Computed values

r2SCAN+rVV10 run on H-terminated Si(110) (apart from the reaction site), band of the Si-H stretch of SiH bonded to two Cl and Ge (one mode per cell) at the reacting site after the step SiH2Cl2(g) → SiHCl2* + H* (at two bonded surface atoms (bare Ge and bare Ge)), 1.3 nm² cell (remark: the product may have lower forms) finished: harmonic wavenumber = 2248 cm-1, anharmonic wavenumber (Morse estimate) = 2168 cm-1, harmonic wavenumber with D in place of H = 1618 cm-1
r2SCAN+rVV10 run on OH-terminated amorphous SiO2 (4.1 OH nm⁻²), band of the Si-O stretch of O bonded to Hf and Si (the higher in wavenumber of 2 such; one mode per cell) at the reacting site after the step O-H* + O-Hf(NEtMe)3* → (O)2Hf(NEtMe)2* + HNEtMe (earlier: Hf(NEtMe)4 binds at O-H and loses NEtMe as HNEtMe), 1.5 nm² cell (remark: such values missed their lab check in r2SCAN+rVV10; one small patch, and a learned potential made the glass; the product may have lower forms) finished: harmonic wavenumber = 1031 cm-1, harmonic wavenumber with D in place of H = 1020 cm-1